Simulation summary

With HSE06-D3//r²SCAN+rVV10, we obtain for SiMe3(OH) adsorbed on amorphous HfO2 with 6.7 OH per nm² (coverage 0.84 per nm², intact) (remark: not checked against measurements; one small patch, and a learned potential made the glass) an Ead (negative values indicate attraction to the surface) of -1.40 eV. With r²SCAN+rVV10, we obtain for the reaction O-H* + Mo(NtBu)2(NMe2)2 → O-Mo(NtBu)2(NMe2)* + HNMe2 (Mo(NtBu)2(NMe2)2 = bis(tert-butylimido)bis(dimethylamido)molybdenum) on amorphous TiO2 with 4.1 OH per nm² (1.46 nm² cell) (remark: one patch of a glass that a learned potential made) a dTS(H–N) of the bond formed in the reaction of 1.48 Å, a dTS(Mo–O) of the bond formed in the reaction of 2.80 Å, an O–H separation at the saddle point for the bond that breaks of 1.12 Å, a Mo–N separation at the saddle point for the bond that breaks of 2.10 Å, a lower limit of the transition-state imaginary frequency of 473 cm-1 and a zero-point vibrational energy (ZPVE) correction to the transition-state energy vs separated reactants of 0.09 eV. With rev-vdW-DF2//r²SCAN+rVV10, we obtain for the etch step (*N)3Si(NH2) + H2O(g) → (*N)3Si(OH) + NH3(g) (H2O replacing NH2) on non-crystalline Si3N4 with surface concentrations [NH2] = 4.3 nm⁻² and [NH] = 4.3 nm⁻² (Si site with initial Si-N bond lengths of 1.72, 1.75, 1.77 and 1.77 Å, cleavage of the 1.72 Å bond, 1.16 nm² surface cell) (remark: not checked against measurements; one patch of a glass that a learned potential made; one site of one small amorphous model; the surface is metastable, as it has a lower form) a reactant adsorption energy (negative if bound) of -0.69 eV. Calculations on a N-on-Al antisite defect in AlN (aluminium nitride) (charge +3, spin 1/2, about Cs symmetry, nucleus: Al with 4 N at 1.88 to 1.91 Å, 3.37 Å from the atom with the most spin) with PBEsol on HSE06 geometries yield a ²⁷Al quadrupolar coupling constant of 2.16 MHz and a Voronoi atomic spin population ρ of 0.000 electrons. With scalar-relativistic LDA, we obtain for the isolated neutral He–Ir diatomic system (lowest-energy electronic solution found, vs. two non-interacting atoms) (remark: not checked against measurements; lacks spin-orbit coupling, which matters here) an interatomic potential at 2 Å of 0.044 eV, an interatomic potential at 2.2 Å of -0.006 eV, an interatomic potential at 2.4 Å of -0.020 eV, an interatomic potential at 2.6 Å of -0.029 eV and an interatomic potential at 2.8 Å of -0.031 eV. With ωB97M-V//ωB97X-D3(BJ), we obtain for the gas-phase dissociative electron attachment e⁻ + WF6(NMe3) → WF6⁻ + NMe3 (remark: not checked against measurements) a thermochemical threshold Eth(0 K) of -2.70 eV. Calculations on Pca21-phase Hf0.5Zr0.5O2 doped with 3.12% La and 3.12% Y (cation-site basis) and containing 1.56% compensating O vacancies (O-site basis) (zero stress, single Hf15Zr15LaYO63 SQS, homogeneous polarization switching via the tetragonal phase) with r²SCAN+rVV10 (remark: not checked against measurements) yield a ferroelectric switching energy barrier of 56.1 meV per formula unit, a reaction energy of polarization switching, E_final − E_initial, without dopant rearrangement of 30.8 meV per formula unit and a c-axis spontaneous polarization, half the polarization change on switching of 47.9 μC cm⁻². With r²SCAN+rVV10, we obtain for a shorted capacitor of wurtzite GaN (0001) between Ag(111) electrodes (8 cation planes thick, fcc Ag strained to fit the film, abrupt single-domain model, planes counted from the interface that the polarization points away from) (remark: not checked against measurements) a mean cation Bader charge q_Bader in cation plane 7 of 1.61 e and a mean cation Bader charge q_Bader in cation plane 8 of 1.34 e.